Computed values

* Zr4PtGa (I422, #97): r²SCAN bulk resistivity at room temperature 103 μΩ·cm
* SrMg2CuGa (I4mm, #107): GGA-PBEsol compression modulus 45 GPa
* MoSi2-type Cr2Al, -2% uniaxial strain along [100]: HSE lowest q = 0 optical phonon frequency ν_opt (minus sign if imaginary) 259.0 1/cm
* Cs2TlVSe4 (I-42m, #121), at 0.5 GPa: GW (G0W0@r2SCAN) computed bandgap energy 3.1 eV
* Nb2PdSi2 (Immm, #71), +1.5% uniaxial strain along [100]: r2SCAN+rVV10 DOS within ~0.2 eV of EF 0.296 states/eV per atom, E_strain 2.443 meV per atom, uniaxial stress (tension positive) 3.518 GPa
* LiNbOsGe (F-43m, #216): r²SCAN static εr 40
* FeRh4Ge3 (P4/mmm, #123): r²SCAN cell volume per atom 14 A^3/atom
* Sn4S6TeSe (P1): HSE06+D3(BJ) (remark: doubtful) hole conductivity effective mass (directional harmonic mean) 0.690 m_0
* Rh2PtNiAl4 (R-3m, #166), +4.5% shear strain between [1-100] and [0001]: HSEsol DOS within ~0.2 eV of EF 0.286 states/eV per atom, E_strain -5.938 meV per atom, shearing stress -0.927 GPa
* CoNi3Pd2 (P2/m, #10): HSE (remark: doubtful) cell volume per atom 13 A^3/atom
* TaIrPtAl (R3m), on the lattice of TaIrCoAl: GGA-PBEsol computed bandgap energy 0.0 eV
* CaCu2Ga3 (P6/mmm): PET-OMAD-S (machine-learned potential) elastic modulus C44 44.67 GPa, ν_VRH 0.249, polycrystalline longitudinal elastic wave velocity vl 4.610 km s⁻¹, speed of sound (shear waves, polycrystal) 2.664 km s⁻¹, θD from the mean sound velocity 346.7 K
* Zr4N2SbS (P-6m2, #187): r²SCAN phonon contribution to the basal-plane electrical resistivity at 300 K 26.08 μΩ·cm, e-ph coupling constant 0.408, electron mean free path (EMFP) at 300 K 6.950 nm
* RbSr2TlI6 (R3, #146): HSE formation enthalpy -1.7 eV/atom
* Sc2Ru3Sn (P-3m1): PET-OMat-S (machine-learned potential) Voigt–Reuss–Hill shear modulus 69.61 GPa, Hill Young's modulus EH 181.4 GPa, elastic modulus C11 241.1 GPa, elastic modulus C12 102.7 GPa, elastic modulus C13 113.8 GPa, elastic modulus C33 242.0 GPa
* ZrRuNiIn (F-43m, #216): GGA-PBEsol compression modulus 175 GPa
* full-Heusler FeCo2Ga, +2.4% biaxial strain in the (001) plane, other dimensions held: LDA magnetic moment per atom 1.3 Bohr magnetons per atom; vs expt.: unstrained FeCo2Ga (Fm-3m): saturation moment per atom = 1.29 μB (at 4.2 or 5 K)
* Mg3TeS2 (Cmc21): PET-OMat-S (machine-learned potential) speed of sound (shear waves, polycrystal) 2.429 km s⁻¹, θD from the mean sound velocity 273.2 K
* Al6Si5 (R-3c, #167), -2.4% biaxial strain in the (0001) plane, other dimensions held: MACE-MPA-0 (machine-learned potential) lowest q = 0 optical phonon frequency ν_opt (minus sign if imaginary) 61.49 1/cm
* L21 TaFe2Al, at 8 GPa: PET-MAD-S 1.6+D3(BJ) (machine-learned potential) directionally averaged lattice thermal conductivity κL at 300 K 47.89 W/(m K), isotropic average of the lattice thermal conductivity tensor at 300 K in the absence of isotopic disorder 48.73 W/(m K)
* TiW5Al2C4 (P3m1, #156): r²SCAN computed bandgap energy 0.0 eV
* InAu2Sb (R-3m), +0.8% uniaxial strain along [1-100]: r2SCAN+SOC DOS within ~0.2 eV of EF 0.432 states/eV per atom, average electron speed at the Fermi level 10.79 10⁵ m/s, E_strain 0.081 meV per atom, uniaxial stress (tension positive) 0.203 GPa
* SrAl2SnO6 (R-3, #148): LDA formation enthalpy -3.0 eV/atom
* K2Li2TiSe4 (C222, #21), +1.5% shear strain between [100] and [001]: r²SCAN average distance from each atom to its closest neighbor 2.668 angstrom, shortest center-to-vertex distance in the K coordination polyhedron 3.491 angstrom, longest K–X distance (X = first-shell neighbor) 3.981 angstrom
* Gd5ScTeO12 (P1): MACE-MPA-0 (machine-learned potential) compression modulus 132 GPa
* Rb3VSe4 (I-43m, #217): LDA (remark: doubtful: the cell is unstable against strain in DFT) elastic modulus C11 44.99 GPa, elastic modulus C12 6.79 GPa, elastic modulus C44 -6.84 GPa
* LaYMo2N6 (Pm, #6), -2.4% uniaxial strain along [001]: HSE computed direct band gap 2.334 eV
* Sn2Si3C3 (Pm, #6), +1% biaxial strain in the (100) plane: optB88-vdW computed bandgap energy 0.0 eV
* MoCo3Al2 (P4/mmm, #123): r²SCAN DOS within ~0.4 eV of EF 0.493 states/eV per atom, highest Γ-point phonon frequency of the simulation cell 431.8 1/cm
* GeSi3C3Sn (Pm, #6): LDA (remark: doubtful: it includes the strain energy of another functional's geometry) formation enthalpy 0.3 eV/atom
* Ba3In2P4 (C2/c): r2SCAN+D4 cell volume per atom 30 A^3/atom
* NaInTe2 (C2): LDA hole conductivity effective mass (directional harmonic mean) 0.280 m_0